Simulation summary

- tetragonal magnesium mercury zinc telluride (MgHg2ZnTe4) (No. 115): OFR2 theoretical E_gap 0.49 eV
- rhombohedral CdTlSbS (No. 160): BLYP V/N 34.8 Å³/atom
- rhombohedral rubidium indium titanium chloride (RbIn2TiCl6) (No. 146), (0001)-plane biaxial strain: +1.5%: PBEsol+DMFT max. long-lived d moment (PM state) 0.990 Bohr magnetons, highest instantaneous on-site magnetic moment of the d electrons 1.386 Bohr magnetons
- tetragonal Sr2Pd4As3Pb (No. 115): DFT-PBEsol V/N 20.6 Å³/atom